Computed values

the reaction SiCl2OCH3* → CH3O* + SiCl2* on Si-terminated ZrSi2(021) (axes c < a < b) / rev-vdW-DF2 / O-Si bond length in the transition state (breaking bond): 2.32 angstrom / ν_imag of the transition state (magnitude, slab frozen): 72 cm^-1 / net Bader charge on the adsorbate in the activated complex: -1.08 e / ΔZPE‡ (forward): -0.05 eV